First-principles data

Compound  System  Method  Remark  Result
hydroxylated α-cristobalite SiO₂(101) with 4.9 single silanols per nm²  reaction O-VOCl2* + H2O + H2O → O-VOCl(OH)* + HCl + H2O (co-reactant's ligand exchange; following O-H* + VOCl3 → O-VOCl2* + HCl; the grafted V is bonded to one O of the surface), 1.63 nm² supercell  r2SCAN+rVV10  -  ZPE contribution to the surface reaction barrier Ea, referenced to the adsorbed reactant -0.13 eV; ZPE correction to the apparent activation barrier, measured from the separated reactants 0.10 eV; zero-point correction to the co-adsorption energy of both molecules before reaction 0.23 eV; ΔE_ZPE of the overall reaction, from separated reactants to separated products -0.05 eV
fluorinated β-Ga2O3(010), with 11.6 F per nm²  ligand transfer F* + B(CH3)3 → CH3* + BF(CH3)2, which hands CH3 to a top Ga atom (originally bonded to 3 F and 2 O), 1.37 nm² cell  r2SCAN+rVV10  the surface is metastable, as it has a lower form  zero-point energy contribution to the activation energy from the adsorbed state -0.01 eV; zero-point vibrational energy correction to the TS energy, with separated reactants as the zero of energy 0.00 eV; ΔZPE of adsorption before reaction 0.01 eV; zero-point contribution to the reaction energy with reactants and products both at infinite separation 0.02 eV
hydroxylated α-Al₂O₃(0001) (15.3 bridging OH nm⁻²)  reaction O-H* + O-Sn(OH)3* → (O)2Sn(OH)2* + H2O (condensation; following O-H* + SnCl4 → O-SnCl3* + HCl and then O-SnCl3* + H2O → O-SnCl2(OH)* + HCl and then O-SnCl2(OH)* + H2O → O-SnCl(OH)2* + HCl and then O-SnCl(OH)2* + H2O → O-Sn(OH)3* + HCl; the grafted Sn is bonded to one O and two OH of the surface), cell area 1.37 nm²  r2SCAN+rVV10  -  zero-point correction to the activation barrier -0.07 eV; zero-point contribution to the reaction energy, products at infinite separation -0.08 eV
bare amorphous HfO2  etch step *HfF + HF(g) → *HfF-F + H (on 1 O), where F is shared with Hf (HF splitting its H-F bond; once the site has reacted with 1 HF), 1.19 nm² cell  r2SCAN+rVV10  one patch of a glass that a learned potential made  zero-point energy contribution to the activation energy from the adsorbed state -0.08 eV; zero-point vibrational energy correction to the TS energy, with separated reactants as the zero of energy 0.00 eV; ΔZPE of adsorption before reaction 0.08 eV; zero-point correction to ΔEr, infinitely separated reactants to product 0.12 eV
Si(110), with one H on each top Si atom  reaction Si-H* + SiH3(NiPr2) → Si-SiH3* + HNiPr2 (ligand exchange on a hydrogen-ended surface), 1.25 nm² supercell  r2SCAN+rVV10  -  ZPE contribution to the surface reaction barrier Ea, referenced to the adsorbed reactant 0.11 eV; ZPE correction to the apparent activation barrier, measured from the separated reactants 0.12 eV; zero-point correction to E_ads before reaction 0.01 eV; ΔE_ZPE of the overall reaction, from separated reactants to separated products 0.08 eV
bare InAs(110)  reaction SiH3(NiPr2) → SiH3* + NiPr2* (dissociative adsorption), 1.57 nm² cell  r2SCAN+rVV10  -  ZPE contribution to the surface reaction barrier Ea, referenced to the adsorbed reactant -0.05 eV; ZPE correction to the apparent activation barrier, measured from the separated reactants -0.03 eV; zero-point correction to E_ads before reaction 0.01 eV; change in the product's energy relative to the separated reactants on including ZPE -0.05 eV
amorphous Si2N2O with 1.7 NH2, 3.4 OH and 3.4 NH per nm²  etch step (*O)SiF3 + HF(g) → *OH + SiF4(g) (HF breaking the last Si-O back bond, with a neighbouring group of the surface as the proton's relay; once the site has reacted with 2 HF; the site also has a dative bond to *NH2), at the Si that starts bonded to F at 1.64, F at 1.64, F at 1.67, N at 1.74 and O at 1.77 Å, whose 1.77 Å bond breaks, 1.18 nm² cell  r2SCAN+rVV10  one patch of a glass that a learned potential made; one site of one small amorphous model; other bonds change too; the reference surface relaxed to a lower form; the surface is metastable, as it has a lower form  zero-point contribution to the activation barrier measured from the adsorbed reactant 0.00 eV; change in zero-point energy from the separated reactants to the transition state 0.07 eV
otherwise clean InP(110) surface  reaction CH3* → CH2* + H* (decomposition of an adsorbed fragment; the group's H moves to a surface P atom that is three or more bonds from its site, and its C atom bonds to a surface In atom that is two bonds from its site) at two bonded surface atoms (In-CH3 and P-H), 1.47 nm² supercell  r2SCAN+rVV10  -  zero-point correction to the activation barrier -0.20 eV; ΔE_ZPE of the reaction -0.10 eV
fluorinated bixbyite In₂O₃(111) with 3.4 F/nm²  ligand transfer F* + GaCl3 → Cl* + GaFCl2, which hands Cl to a top In atom (originally bonded to 3 O and 3 F), 1.78 nm² supercell  r2SCAN+rVV10  the reagent may bind far more strongly at the surface's O  zero-point energy contribution to the activation energy from the adsorbed state 0.00 eV; ΔZPE of adsorption before reaction 0.05 eV
β-Si₃N₄(0001) surface with 6.0 NH₂/nm² and 6.0 NH/nm²  reaction N-SiBr3* + NH3 → N-SiBr2(NH2)* + HBr (co-reactant's ligand exchange; following N-H* + SiBr4 → N-SiBr3* + HBr; the grafted Si is bonded to one NH of the surface), cell area 1.50 nm²  r2SCAN+rVV10  -  zero-point vibrational energy (ZPVE) correction to the barrier from the adsorbed state -0.09 eV; ZPE(TS) − ZPE(separated reactants) 0.09 eV; zero-point correction to the adsorption energy of the unreacted molecule 0.18 eV; zero-point contribution to the reaction energy, with reactants and products each at infinite separation -0.07 eV
hydroxylated wurtzite ZnO(10-10), with 3.0 terminal OH, 3.0 bridging OH and 3.0 H2O per nm²  reaction O-H* + Sn(NMe2)4 → O-Sn(NMe2)3* + HNMe2 (first ligand exchange), 1.34 nm² cell  r2SCAN+rVV10  -  ZPE contribution to the surface reaction barrier Ea, referenced to the adsorbed reactant -0.03 eV; ZPE correction to the apparent activation barrier, measured from the separated reactants -0.03 eV; zero-point correction to E_ads before reaction 0.00 eV; ΔE_ZPE of the overall reaction, from separated reactants to separated products 0.00 eV
clean MgO(100)  ligand transfer O* + SOBr2 → O-SOBr* + Br*, which hands Br to a top Mg atom (originally bonded to 5 O), 1.41 nm² supercell  r2SCAN+rVV10  -  zero-point energy contribution to the activation energy from the adsorbed state 0.00 eV; zero-point vibrational energy correction to the TS energy, with separated reactants as the zero of energy -0.01 eV; ΔZPE of adsorption before reaction 0.04 eV
Ge(100)-(2×1), with one H on each dimer atom  etch step (*Ge)2(*GeH)Ge(OCH3) + HF(g) → (*Ge)2GeF(OCH3) + *GeH2 (HF breaking the Ge-Ge dimer bond), 1.28 nm² cell  r2SCAN+rVV10  -  zero-point contribution to the activation barrier measured from the adsorbed reactant -0.09 eV; change in zero-point energy from the separated reactants to the transition state -0.01 eV; ΔZPE for reactant adsorption 0.08 eV; zero-point term in the energy of reaction, referenced to the separated reactants 0.01 eV
bare monoclinic ZrO2(-111)  etch step ClF3(g) → ClF2 (on 1 O) + F (on 1 Zr) (ClF3 breaking its Cl-F bond), 1.33 nm² cell  r2SCAN+rVV10  other bonds change too  zero-point correction to the activation barrier (from the start of the path) 0.00 eV; change in zero-point energy from the separated reactants to the transition state 0.01 eV
Si(001)-2×1 with H termination  reaction Ga(CH3)3(g) + H* → Ga(CH3)2* + CH4(g) (exchange with a surface group; the two bonds swap partners) at a surface Ge atom next to Si, cell area 2.36 nm²  r2SCAN+rVV10  -  zero-point vibrational energy (ZPVE) correction to the barrier from the adsorbed state -0.01 eV; ZPE(TS) − ZPE(separated reactants) 0.02 eV; zero-point correction to the adsorption energy of the unreacted molecule 0.02 eV; zero-point contribution to the reaction energy, with reactants and products each at infinite separation 0.08 eV
clean (001) facet of monoclinic WO₃  reaction NH3 → NH2* + H* (dissociative adsorption), 1.08 nm² supercell  r2SCAN+rVV10  the saddle may be that of another motion  ZPE contribution to the surface reaction barrier Ea, referenced to the adsorbed reactant -0.11 eV; ZPE correction to the apparent activation barrier, measured from the separated reactants 0.04 eV